Computed values

Al2SiO5 in the amorphous state, one Kr atom, static geometry at the minimum-energy site of one simulation cell, centre 2.55 Å from the closest atom of the guest-free glass, closest contact Kr···O = 2.78 Å by r²SCAN+rVV10 (remark: a learned potential made the glass) -> Bader charge of Kr 0.01 e, largest displacement of an atom of the glass 0.24 Å, strain energy of the glass 0.20 eV